Simulation summary

[MACE-MPA-0 (machine-learned potential)] Co3B [Pnma], (100) surface, 10.2 Å film: surface energy = 2.79 J/m^2
[r2SCAN meta-GGA] Ga2In5As2Sb5 [R3m], neutral antimony monovacancy (site 2 of 5), 42-site supercell: mean density of states in a window of roughly ±0.4 eV centred on E_F = 0.205 states/eV per atom
[DFT (PBEsol)] C40 TaSi2 (11-20) surface [P6422], 7.9 Å thick film: theoretical bandgap = 0.00 eV [measured: bulk TaSi2 (P6222): band gap = 0 eV (a metal, no gap)]
[r2SCAN+D3(BJ)] Pt2SnHfSe8 [P2/m], indium substituting for hafnium, 1-in-4 replacement: unit cell dimension a = 6.439 Å, b = 3.782 Å, lattice parameter c = 11.48 Å, mean dopant-site bond length (CN = 6) = 2.750 Å, ΔV_atom/V_atom = -1.748 %
[HSE06 hybrid DFT] PdSrGe3 [I4mm], gold substituting for palladium, 1-in-5 replacement: mean density of states in a window of roughly ±0.4 eV centred on E_F = 0.275 states/eV per atom
[SOGGA] ULiN2 [I41/amd]: mean density of states in a window of roughly ±0.4 eV centred on E_F = 0.912 states/eV per atom, degree of spin polarisation around E_F = 65.60 %, maximum local spin moment = 1.012 Bohr magnetons
[r2SCAN meta-GGA] CuAuCo2N [P4/mmm]: unit cell dimension a = 3.760 Å, lattice parameter c = 4.056 Å, ρ_calc = 11.36 g/cm3, average nearest-neighbor distance ⟨d_NN⟩ = 2.065 Å, average distance d_avg from Co to the 2 nearest atoms = 1.880 Å
[r2SCAN meta-GGA] Ni3PtCo2 [C2/m], neutral platinum antisite on the cobalt site (next to 6 Co and 6 Ni), 36-atom simulation cell, with respect to the elemental phases (remark: doubtful: it includes the strain energy of another functional's geometry): ΔE_f = -0.22 eV
[HSE06 hybrid DFT] Zr2Ta2WC5 [C2/m], (100) surface, 18.4 Å film: theoretical bandgap = 0.00 eV
[WC] Co2AuCu3Sn6 [P312], Fe substituting for Co (next to 2 Cu and 6 Sn), 1 in 6 (remark: doubtful: it includes the strain energy of another functional's geometry): ΔE_sub = 0.54 eV
[HSE06 hybrid DFT] CmAs (001) surface [Fm-3m], 8.7 Å thick film: work function = 3.77 eV
[r2SCAN meta-GGA] PbClBr (010) surface [Pnma], 9.1 Å thick film: electron affinity = 3.49 eV
[HSE06+D3(BJ)] MoWS3Se [Cm], nanosheet, number of layers: 2: theoretical bandgap = 1.44 eV
[PET-OMAD-S (machine-learned potential)] KHCl2 [C2/m]: V/N = 30.2 Å³ per atom
[DFT (PBEsol)] VBaAs2O8 (100) surface [C2/m], 4.1 Å thick film: magnetic moment per atom = 0.07 μB/atom
[r2SCAN+D3(BJ)-ATM] Zn5Ag4Hf (110) surface [P4/mmm], 6.5 Å thick film: work function = 4.37 eV
[r2SCAN meta-GGA] Sr2Pd4P3Sb [P-4m2]: unit cell dimension a = 4.358 Å, lattice parameter c = 10.21 Å
[DFT (PBEsol)] CuHfSc [I4mm]: formation enthalpy = -0.10 eV atom⁻¹
[PET-MAD-S 1.6 (machine-learned potential)] NbKCsFrO4 [I-4]: V/N = 24.0 Å³ per atom
[DFT-LDA] Ca4IrO6 [R-3c], Hf substituting for Ca (6-fold site), 1 in 16: total spin magnetic moment of the cell = 1.999 Bohr magnetons, maximum local spin moment = 0.465 Bohr magnetons
[r2SCAN+rVV10] OsCdF6 [R-3], neutral cadmium monovacancy, 32-atom simulation cell, with respect to the elemental phases (remark: doubtful: it includes the strain energy of another functional's geometry): ΔE_f = 1.80 eV
[r2SCAN meta-GGA] SnIn2Au2Pd3 [R3m] (remark: doubtful: it includes the strain energy of another functional's geometry): formation enthalpy = -0.29 eV atom⁻¹
[DFT (PBEsol)] AuNiLa2Mg4 [Amm2], neutral magnesium monovacancy (next to 1 Au, 5 La, 4 Mg and 2 Ni), 32-atom simulation cell, with respect to the elemental phases: ΔE_f = 1.67 eV
[PBEsol+U] blue gold (In2Au), beryllium substituting for indium, 1-in-16 replacement (remark: doubtful): mean density of states in a window of roughly ±0.4 eV centred on E_F = 0.303 states/eV per atom
[WC] TaSc2Ba3O9 [P-3m1], neutral scandium monovacancy, 30-atom simulation cell, with respect to the elemental phases (remark: doubtful: it includes the strain energy of another functional's geometry): ΔE_f = 14.61 eV
[HSEsol] NbCoAl [Pnma], (010) surface, 5.8 Å film: work function = 4.71 eV
[r2SCAN meta-GGA] chalcopyrite ZnSiAs2, bismuth substituting for arsenic, 1-in-16 replacement: theoretical largest energy gap near the Fermi level = 1.244 eV, theoretical occupied-unoccupied gap = 1.244 eV [measured: undoped ZnSiAs2 (chalcopyrite, I-42d): band gap = 1.74 eV (298 K, pseudodirect)]
[r2SCAN meta-GGA] SrMg5In2 [Immm], (010) surface, 4.3 Å film: work function = 3.21 eV
[DFT (PBEsol)] cubic PdRb2I6, cesium substituting for rubidium, 1-in-8 replacement: ΔE_sub = -0.23 eV
[rVV10] TiZr2TaSe8 [C2/m], neutral Se vacancy (site 4 of 4), 24-atom cell, from the pure elements: ΔE_f = 3.23 eV
[HISS] Ba2MgAu [R3m], Zn substituting for Mg, 1 in 7: mean density of states in a window of roughly ±0.4 eV centred on E_F = 0.795 states/eV per atom
[DFT (PBEsol)] Cu6Pt5Ni3Co2 [P1]: formation enthalpy = 0.01 eV atom⁻¹